Simulation summary

At the DFT (PBEsol) level, ordered AlAs0.25P0.75 (Amm2) shows a heat of formation of -0.54 eV per atom.

At the DFT (PBEsol) level, SrAu4P2 (R-3m) shows a heat of formation of -0.30 eV per atom.

According to vdW-DF-cx, Cd3ZnSeTe3 (Cm) (remark: doubtful: it includes the strain energy of another functional's geometry) has a heat of formation of -0.35 eV per atom.

At the DFT (PBEsol) level, BaLa2ZnS5 (I4/mcm) shows a heat of formation of -1.95 eV per atom.

At the OFR2 level, BeAlGaTe3Se (P1) shows a heat of formation of -0.51 eV per atom.

According to HSE06+D3(BJ), In3GaSe4I4 (P1) has a heat of formation of -0.77 eV per atom.

At the DFT (LDA) level, Ti3Ir2NiSi3 (P-62m) (remark: doubtful: it includes the strain energy of another functional's geometry) shows a heat of formation of -0.83 eV per atom.

According to DFT (r2SCAN), Cu3TaSeS2Te (Cm) has a heat of formation of -0.61 eV per atom.

According to hybrid DFT (HSE06), La2AgAu (R3m) has a heat of formation of -0.36 eV per atom.

At the r2SCAN+rVV10 level, W2STeSe2 (Cm) shows a heat of formation of -0.54 eV per atom.

According to hybrid DFT (HSE06), CaScAs (P4/nmm) has a heat of formation of -1.04 eV per atom.

At the mBEEF level, Sr2PtH4 (I4/mmm) shows a heat of formation of -0.65 eV per atom.

According to rSCAN, CaMg2BiAs (P3m1) (remark: doubtful: it includes the strain energy of another functional's geometry) has a heat of formation of -0.88 eV per atom.

At the r2SCAN+SOC level, Ti6MoSn (Pm-3) shows a heat of formation of -0.11 eV per atom.

According to rSCAN, Cd3S2Te (P3m1) (remark: doubtful: it includes the strain energy of another functional's geometry) has a heat of formation of -0.68 eV per atom.

At the DFT (PBEsol) level, BaNiSe3 (P63/mmc) shows a heat of formation of -0.90 eV per atom.

At the AM05 level, Sc2InAlN4 (Pm) (remark: doubtful: it includes the strain energy of another functional's geometry) shows a heat of formation of -1.12 eV per atom.

According to DFT (r2SCAN), K2YBiSeS3 (Pm) has a heat of formation of -1.55 eV per atom.

At the hybrid DFT (HSE06) level, BaAl2Te4 (P4/nbm) shows a heat of formation of -1.08 eV per atom.

At the hybrid DFT (HSE06) level, K2MgSiTe4 (I-4) shows a heat of formation of -0.81 eV per atom.

At the DFT (LDA) level, LuCuGe (P63mc) shows a heat of formation of -0.71 eV per atom.

According to optB88-vdW, Ca2AgAuP2 (C2/m) (remark: doubtful: it includes the strain energy of another functional's geometry) has a heat of formation of -0.88 eV per atom.

At the DFT (r2SCAN) level, YTiN (P4/nmm) shows a heat of formation of -1.28 eV per atom.

At the PET-OMAD-S (machine-learned potential) level, BaSrGe (F-43m) shows a heat of formation of -0.50 eV per atom.